Q: What does B2GP-PLYP-D3(BJ)//ωB97X-D3(BJ) give for the removal of one hydrogen atom from an isolated InH(NH3) molecule to leave In(NH3) (remark: not checked against measurements)?
A: The bond dissociation energy at 0 K is 2.47 eV.

Task: estimate the optB88-vdW//rev-vdW-DF2 result for the surface reaction SiCl2I_ads → SiClI_ads + Cl_ads on C54-type TiSi2(131) terminated by both Si and Ti atoms (axis convention a < b < c) (remark: not checked against measurements).
Answer: reaction energy (each species adsorbed separately) -1.15 eV

Task: estimate the rev-vdW-DF2 result for Zn(C2H5)(acac)(ads) on Ir(111) (acac: acetylacetonate) (remark: this method missed its lab check on binding energies).
Answer: harmonic free energy of adsorption at 10 Pa (200 °C) -0.96 eV, harmonic free energy of adsorption at 10 Pa (300 °C) -0.62 eV and harmonic free energy of adsorption at 10 Pa (400 °C) -0.28 eV

Q: What does r²SCAN give for NiAl (CsCl prototype), Σ3 (112)[1-10] symmetric tilt grain boundary, P on Ni site (one solute per 0.80 nm² of GB, occupying the most loosely packed Ni site) (remark: not checked against measurements)?
A: The segregation energy from a substitutional site in bulk NiAl (negative if bound) is -0.11 eV.

Q: What does TASK on r²SCAN geometries give for P-4m2 Si3Ge with 4.17% P substitution on the Si sublattice (1.5×10²¹ cm⁻³) (ordered alloy, periodic array of neutral dopants, site beside 4 Si, at the undoped r2SCAN lattice, site symmetry -42m, no spin-orbit coupling) (remark: not checked against measurements; another form is close in energy, and other methods may prefer it)?
A: The Fermi level above the conduction band edge (undoped host with as many electrons in rigid bands) is 0.611 eV and the density of states at the Fermi level (undoped host with as many electrons in rigid bands) is 6.1e+21 per eV per cm³.

Task: estimate the r²SCAN+rVV10 result for ML NbOCl2 (structure type: NbOI2) (ε_biaxial = +1%, optimised from a polar initial guess) (remark: not checked against measurements).
Answer: shortest Nb-O distance (Nb with 6 neighbors) 1.80 Å, longest Nb-O distance (Nb with 6 neighbors) 2.10 Å, shortest Nb-Cl distance (Nb with 6 neighbors) 2.44 Å and longest Nb-Cl distance (Nb with 6 neighbors) 2.53 Å

Task: estimate the B2GP-PLYP-D3(BJ)//ωB97X-D3(BJ) result for gaseous InEt2Cl (name: chlorodiethylindium) (remark: not checked against measurements).
Answer: vertical ionization energy 9.05 eV, adiabatic ionization energy 8.27 eV, adiabatic electron affinity 0.82 eV and anion vertical detachment energy 1.71 eV

Q: What does r²SCAN+rVV10//rev-vdW-DF2 give for the dissociation of CH3CCH* into CH2CCH* and H* on N-terminated ε-TaN(10-11) (remark: the same calculation in rev-vdW-DF2 missed its lab check)?
A: The activation barrier from the adsorbed reactant is 0.48 eV and the energy of the transition state relative to the gas-phase reactant is -3.40 eV.

Task: estimate the r²SCAN+rVV10 result for polar orthorhombic (Pca21) HfO2 with Zr on 75% of the cation sites (stress-free, one quasi-random Zr24Hf8O64 cell, uniform polarization reversal with oxygen crossing the cation planes, through Pbcm).
Answer: volume per cation site (at the transition state) 32.84 Å³ and calculated band gap (at the transition state) 4.57 eV

Q: What does ωB97M-V/SMD//B3LYP-D4 give for the breaking of the Si-O bond in a cluster model of SiGe oxide, SiF3-OGe(OH)3, on reaction with HF in the aqueous phase (with 3 extra explicit water molecules and 1 M etchant, via an associative route) (remark: this method missed its lab check; in ωB97M-V/SMD it lies below a neighboring minimum, so is no barrier from that side)?
A: The Gibbs energy of the fourth transition state relative to the separated reactants (H transfer, 25 °C) is 8.0 kJ/mol.

Q: What does r²SCAN give for an extra Ru atom in hydrogenated amorphous silicon carbonitride (SiCN:H) with 39% H (charge +1, Fermi level at mid-gap, mean over cells' lowest sites) (remark: not checked against measurements; the glass is a bond-switching model; the glass settled further in some cells)?
A: The solution energy (against bulk Ru) is 3.25 eV and the solution energy (against a free Ru atom) is -3.03 eV.

Q: What does RPBE on rescaled r²SCAN geometries give for an unsupported (111) film with a thickness of 1.83 nm, made of TiN in Fm-3m (atomic layers: 15, termination: Ti on both faces)?
A: The density of states at the Fermi level is 0.447 states/(eV atom).

Task: estimate the transition-state theory on optB88-vdW//r²SCAN+rVV10 result for H2O adsorbed on a full inhibitor layer of 2,2,6,6-tetramethyl-3,5-heptanedione (enol) (bound by Hthd → C11H19O2* + ½ H2; 1.3 per nm²) on bare W(110) (1.48 nm² cell, gas at 10 Pa) (remark: r2SCAN+rVV10 missed its lab check on layers' densities and losses).
Answer: log10 of the equilibrium fractional coverage by the intact molecule, ignoring reactions (250 °C) -6.4

Q: What does GGA-PBEsol give for a SrTiO3-based perovskite alloy with 1 La on the Sr sublattice and 1 Al on the Ti sublattice per 4 formula units (lowest-energy config. found, film: (001), biaxial strain: +1%, SG P1, axes: pseudocubic with a ≤ b, single domain, const. strain, T = 0 K) (remark: the same calculation in r2SCAN+rVV10 missed its lab check; for one orientation of the dopants; the cell is polar, so this may be a frozen ferroelectric's response; omits the quantum motion that keeps real SrTiO3 non-polar)?
A: The permittivity between fields of ±1 MV/cm (normal to the film) is 62.9, the polarization induced by 1 MV/cm (normal to the film, in the stiffer sense) is 5.41 μC/cm² and the energy density stored at 1 MV/cm (normal to the film, in the stiffer sense) is 2.68 J/cm³.

Q: What does rev-vdW-DF2 give for gaseous InC4H13N2, the monomer of In2(C2H7N2)2(Me)4 (C2H7N2 has SMILES CN(C)[NH-]) (from the crystal with space group P-1, 1 formula unit per primitive cell, hypothetical packing copied from the Ga analogue)?
A: The dipole moment is 0.45 D and the lowest harmonic wavenumber is 24 cm-1.

Task: estimate the r²SCAN+rVV10 result for NEt3 adsorbed on Co(0001), with a full layer of H in fcc hollows (coverage 1.19 per nm², intact).
Answer: deformation energy of the surface 0.01 eV, deformation energy of the adsorbate 0.06 eV, interaction energy of the deformed adsorbate and surface -0.67 eV and nonlocal dispersion term of the adsorption energy -0.50 eV

Task: estimate the rev-vdW-DF2//r²SCAN+rVV10 result for the reaction Ru(dmbd)(CO)3 → Ru(dmbd)(CO)2* + CO (neutral ligand's displacement; dmbd = 2,3-dimethylbutadiene) on β-Si3N4(0001) with 6.0 NH2 and 6.0 NH per nm² (1.50 nm² cell) (remark: not checked against measurements).
Answer: activation barrier (from the adsorbed state) 1.58 eV, transition-state energy (relative to the separated reactants) 1.10 eV, reverse barrier (from an intermediate) 0.92 eV and overall barrier (largest rise from any state to a later one, desorption included) 1.58 eV

Task: estimate the transition-state theory on RPBE//r²SCAN+rVV10 result for the reaction Be (adatom) + Ga (top layer) → Be (top layer) + Ga (adatom) (an adatom's exchange into the top layer) on bare GaP(110) (1.25 nm² surface cell) (remark: not checked against measurements).
Answer: log10 of the rate constant of crossing the barrier in s⁻¹ (from an intermediate, 400 °C) 8.1, log10 of the rate constant of crossing the barrier in s⁻¹ (from an intermediate, 550 °C) 9.0 and log10 of the rate constant of crossing the barrier in s⁻¹ (from an intermediate, 700 °C) 9.6

Q: What does HISS give for substitutional potassium on the gallium site (K_Ga) in wurtzite GaN (net spin moment: 1 μB for charge +1, 2 μB for charge 0) (remark: the spin is unsure; may be a broken-symmetry spin state; such values missed their lab check)?
A: The vertical emission energy if radiative (electron capture at charge +1) is 2.16 eV, the vertical photoionization energy (electron release from charge 0) is 3.63 eV, the vertical emission energy if radiative (hole capture at charge 0) is 0.43 eV and the vertical photoionization energy (hole release from charge +1) is 1.90 eV.

Task: estimate the r²SCAN+rVV10//rev-vdW-DF2 result for the reaction Mo(NH)F3* → Mo(NH)F2* + F* on Mo/N-terminated β-Mo2N(001) (remark: this method puts whole depositions too far uphill).
Answer: reaction energy (each species adsorbed separately) 0.50 eV

Task: estimate the harmonic transition-state theory on RPBE//rev-vdW-DF2 result for the HfCl4(a) + H(a) → HfCl3(a) + HCl(a) step on the Si termination of HfSi(210) (axis lengths b < c < a) (remark: a reactant or product has no intact minimum).
Answer: log10 of the forward rate constant in s⁻¹ (200 °C, per site at unit coverages) -5.6, log10 of the forward rate constant in s⁻¹ (300 °C, per site at unit coverages) -2.1 and log10 of the forward rate constant in s⁻¹ (400 °C, per site at unit coverages) 0.3

Q: What does r²SCAN on r²SCAN+rVV10 geometries give for a surface O atom (bonded to Si, and to Hf of the adsorbate; level with the adsorbate-free surface's top heavy atom; one of 2 alike) beside the adsorbed product of the step O-H* + O-Hf(NEtMe)3* → (O)2Hf(NEtMe)2* + HNEtMe (earlier: Hf(NEtMe)4 binds at O-H and loses NEtMe as HNEtMe) on Si(100)-(2×1), with one OH and one H on each dimer, and every OH on the same side of the row (coverage 0.85 per nm²) (remark: the product may have lower forms)?
A: The Bader charge of O (ground state) is -1.47 e, the Bader charge of O (with the core hole, counting its charge) is -0.87 e and the range of the initial-state O 1s shifts over the like atoms (highest less lowest) is 0.06 eV.

Q: What does G0W0@r²SCAN + r²SCAN relaxation energies give for tungsten in an interstitial position (W_i) in B3 AlP (remark: a lower state may be missing; spin-orbit coupling matters here, and is left out; less sure for a partly filled d or f shell; not converged with the cell's size; not checked against measurements)?
A: The transition level above valence band (+1/0) is 1.53 eV.

Task: estimate the HSE06 result for substitutional manganese on the silicon site (Mn_Si) in zinc-blende SiC (energetically preferred configuration in each charge state) (remark: not checked against measurements).
Answer: lowest principal value of the elastic dipole (positive if it expands the crystal) (charge 0) 1.9 eV, middle principal value of the elastic dipole (positive if it expands the crystal) (charge 0) 1.9 eV and highest principal value of the elastic dipole (positive if it expands the crystal) (charge 0) 9.4 eV

Task: estimate the ωB97M-V/C-PCM//B3LYP-D4 result for the aqueous oxidation of the Ge-H bond of GeH(GeH3)2-H (a cluster model of germanium) by H2O2 with HCl (3 more explicit waters, c(etchant) = 1 mol/L, etchant preassembled, oxidation in one step) (remark: this method missed its lab check; B3LYP-D4 and ωB97M-V disagree, so the saddle may be misplaced; ωB97M-V's barriers for Ge and SiGe are far above those from measured etch rates).
Answer: Gibbs energy barrier at 25 °C (largest rise from the reactants or any minimum reached first) 133.8 kJ/mol and log10 of the Eyring rate per bond in s⁻¹ (25 °C, 1 mol/L of preassociated etchant) -10.7

Task: estimate the GGA-PBEsol result for monoclinic Hf0.5Zr0.5O2 (P21/c) alloyed with Ce at 6.25% of the metal sites (lattice-matched to the polar phase's (001) plane under 0% biaxial strain, own minimum-energy orientation, cation disorder from a single Hf15Zr15Ce2O64 SQS) (remark: not checked against measurements).
Answer: energy relative to the polar Pca21 film -36.1 meV per formula unit

Task: estimate the PBEsol at r²SCAN's lattice result for N on O's site in alpha-Al2O3 in R-3c (charge -1, C2 symmetry, local vibrational mode: the only one) (remark: its lab check passed, but had no case like this).
Answer: harmonic wavenumber 934 cm-1

Task: estimate the PW6B95-D3(BJ)//ωB97X-D3(BJ) result for BBr3 + HCOOH → BBr2OCHO + HBr (gas-phase protonolysis) (remark: the same calculation in ωB97M-V missed its lab check on activation energies).
Answer: activation enthalpy at 298 K (from separated reactants, singlet path) -10.5 kJ/mol

Task: estimate the B2GP-PLYP-D3(BJ)//ωB97X-D3(BJ) result for gaseous TaCl2 (name: tantalum dichloride) (remark: the doublet is spin-contaminated, so the true gap may differ much; a ground state's spin is unsure).
Answer: electronic energy of the doublet relative to the quartet 0.13 eV

Task: estimate the PBEsol on r²SCAN+rVV10 geometries result for an O vacancy at the 180° domain wall on (010) in polar orthorhombic (Pca2₁) HfO2 (no sign change of the tetragonal X2⁻ mode, polar layers in register, net charge +2, defect at fractional position (0.25, 0.25, 0.25) of the nonpolar parent, O site with CN = 4, wall area 53 Å² per defect) (remark: not checked against measurements; uncorrected for its images' field, which can attract the wall).
Answer: size of its energy difference between the two domains 0.001 eV

Task: estimate the a collision-limit estimate on PBE0-D3(BJ) result for the gas-phase reaction GaMe3(py) → GaMe3 + pyridine (py: pyridine) (remark: not checked against measurements).
Answer: log10 of an upper bound on the high-pressure rate constant in s⁻¹ (200 °C) 9.9, log10 of an upper bound on the high-pressure rate constant in s⁻¹ (300 °C) 11.3 and log10 of an upper bound on the high-pressure rate constant in s⁻¹ (400 °C) 12.2

Task: estimate the optB88-vdW//rev-vdW-DF2 result for CH3CHCH adsorbed on Si-terminated NiSi2(111) (remark: the same calculation in rev-vdW-DF2 missed its lab check).
Answer: formation energy (against CH4(g) and H2(g)) 2.26 eV